zinc-blende GaAs in F-43m, vacancy of As, charge +1
functional: DFT (r2SCAN)
remark: the vacancy's electrons may be shared out unevenly
avg. Bader charge (2 As sites, 4.1 Å from defect center): -0.65 e